Task: estimate the r²SCAN result for a neutral Zr vacancy defect in hexagonal Zr$_3$MnAl$_3$Si$_2$ (P$\bar{6}$2m) (27-site supercell).
Answer: mean density of states in a window of roughly ±0.4 eV centred on E$_F$ 0.503 states/eV per atom, spin polarisation of the electronic states near the Fermi level -11.88 %, net magnetic moment of the simulation cell (spin only) 5.41 μ_B and max. atomic spin moment m$_s$ 2.854 μ_B

Task: estimate the HSE result for trigonal SrAg$_2$S$_2$(0001) (P$\bar{3}$m1) (20.7 Å thick film).
Answer: calculated minimum direct energy gap 1.755 eV

Q: What does LDA give for a two-dimensional crystal of SnAsTe$_3$?
A: The work function φ is 5.14 eV.

Task: estimate the r²SCAN result for a neutral Ga vacancy (site 2 of 3) in Ga3BN2P2 (P3m1) (32-atom cell).
Answer: mean density of states in a window of roughly ±0.4 eV centred on E$_F$ 0.138 states/eV per atom